Calculations on TaCo3 (No. 166) (at 15 GPa) with DFT-PBEsol yield a ΔV/V_0 of -4.780 %.

With PBE+D3(BJ), we obtain for PbZrN2 (No. 156) (at 1.5 GPa) a ΔV/V_0 of -3.484 %.

With DFT-PBEsol, we obtain for cobalt(II) selenide (CoSe) (No. 194) (at 4 GPa) a ΔV/V_0 of -2.377 %.

With PBE+D3(BJ), we obtain for VMoSe3S (No. 156) (at 1 GPa) a ΔV/V_0 of -1.993 %.

Calculations on CdSn2CuO4 (No. 99) (at 3 GPa) with rev-vdW-DF2 yield a ΔV/V_0 of -7.546 %.

Calculations on paraelectric LiNbO3 (R-3c) (at 3 GPa) with DFT-PBEsol yield a ΔV/V_0 of -1.861 %.

With DFT-PBEsol, we obtain for AgLiCuS2 (No. 119) (at 4 GPa) a ΔV/V_0 of -5.223 %.

Calculations on CeRuPO (No. 129) (at 5 GPa) with DFT-PBEsol yield a ΔV/V_0 of -3.587 %.